Computed values

1. gaseous W2Cl10 in the saturated vapor over solid W2Cl10, molecular crystal, space group P-1, 1 formula unit per primitive cell, hypothetical packing copied from the Mo analogue: r²SCAN-D4//rev-vdW-DF2 (remark: the same calculation in rev-vdW-DF2 missed its lab check on differences between like compounds; melting and decomposition are ignored; the crystal's vibrations may need more k-points; the crystal's electronic state is unsure) mole fraction (at the temperature where the vapor pressure is 1 Torr) 0.0033
2. gaseous SiH3I, name: iodosilane: binary-encounter-Bethe (BEB) theory on Hartree-Fock orbitals with an ωB97M-V threshold (remark: not checked against measurements) total electron-impact ionization cross section at 70 eV 9.70 Å², total electron-impact ionization cross section at 100 eV 8.86 Å², total electron-impact ionization cross section at 200 eV 6.41 Å², total electron-impact ionization cross section at 500 eV 3.50 Å², total electron-impact ionization cross section at 1000 eV 2.06 Å²
3. gas-phase reaction HfCp2(OMe)2 → HfCp2(OMe) + OMe: r²SCAN-D4//PBE0-D3(BJ) (remark: not checked against measurements) bond dissociation enthalpy at 298 K 394.7 kJ/mol
4. unbroken, regular Si-O bond in the vicinity of the a-SiO2-on-a-InGaZnO4 interface (model no. 2), 2.1 Å into the amorphous SiO2 from interface 1, total charge 0, reaction: Si-O + HF → Si-F + H-O: r²SCAN+rVV10 (remark: one path at one site in one model; may include a change elsewhere in the stack; not checked against measurements) energy of the initial state relative to the neutral site alone and HF in the gas -0.29 eV, energy of the transition state relative to the neutral site alone and HF in the gas 1.66 eV, energy of the final state relative to the neutral site alone and HF in the gas 0.87 eV